When a neutral Zr vacancy in C15 ZrV2 (Fd-3m) (24-atom cell) is calculated with LAK, the average DOS within approximately ±0.4 eV of the Fermi level is 1.406 states/eV per atom. We ran PBE on PtNiGeSi (010) (Pmc2₁) (thickness t = 12.0 Å) and found that its ⟨d_NN⟩ is 2.364 Å, its film thickness t from the outermost nuclear positions is 10.50 Å and its closest atom–atom distance is 2.329 Å. When Ga substituting for Nb in a sheet of NbMoSe4 (16.7% Ga) is calculated with PBEsol (remark: doubtful), the average DOS within approximately ±0.4 eV of the Fermi level is 0.483 states/eV per atom. We ran PET-OMAD-S (machine-learned potential) on fcc Rh (111) (thickness t = 10.9 Å) and found that its specific surface energy is 2.17 J/m2. We ran r2SCAN0 on Tl₃VSe₂S₂ (Fmm2) (remark: doubtful: it includes the strain energy of another functional's geometry) and found that its mixing enthalpy with respect to I4̄3m Tl₃VSe₄ and I4̄3m Tl₃VS₄ is -2.064 meV atom⁻¹. When neutral Si on the Nb site (SiNb) in NbSi₃C₄ (P3m1) (32 atoms/cell) is calculated with r2SCAN, the average DOS within approximately ±0.4 eV of the Fermi level is 0.167 states/eV per atom. We ran PBEsol on CuPt-ordered In₀.₅Ga₀.₅Sb (112̄0) (thickness t = 6.7 Å) and found that its ionization energy is 4.63 eV. When a (001)-oriented slab of Sr₂MnO₄ (thickness ≈ 12 Å) is calculated with r2SCAN (remark: not the ground state), the maximum site-projected spin moment is 2.760 μ_B. When InAlNSb (112̄0) (R3m) (thickness t = 5.8 Å) is calculated with LDA (remark: doubtful), the workfunction is 4.94 eV. When O on the N site (ON) (site 1 of 2) in HfZr₂N₃ (Immm) (6.67% O doping) is calculated with r2SCAN, the a is 3.226 Å, the cell parameter along the b axis is 4.559 Å, the c is 9.700 Å, the mean distance between the dopant and its 6 nearest neighbours is 2.355 Å and the relative change in volume per atom is 0.100 %. We ran PBEsol on ordered Ga₀.₂₅Al₀.₇₅N (112̄0) (P3m1) (thickness t = 6.3 Å) and found that its ⟨d_NN⟩ is 1.833 Å, its film thickness t from the outermost nuclear positions is 4.833 Å and its closest atom–atom distance is 1.786 Å. We ran LDA on the (001) surface of rock-salt MgS (Fm-3m) (10.4 Å film) and found that its calculated E_g^dir is 3.026 eV. We ran PBE on TiVO₄ (100) (Cmmm) (thickness t = 13.0 Å) and found that its ⟨d_NN⟩ is 1.842 Å, its film thickness t from the outermost nuclear positions is 12.79 Å and its closest atom–atom distance is 1.746 Å. We ran PBE on GeSiCSn (P3m1) and found that its a is 3.750 Å, its c is 6.244 Å, its density is 5.054 g/cc, its ⟨d_NN⟩ is 2.120 Å and its closest atom–atom distance is 1.920 Å. We ran PBE on MnPd₄Zn (P2₁/m) (remark: not the ground state) and found that its enthalpy of formation is -0.34 eV/atom. When the (11-20) surface of GaAlNP (P3m1) (5.2 Å film) is calculated with PBEsol, the calculated E_g^dir is 1.602 eV.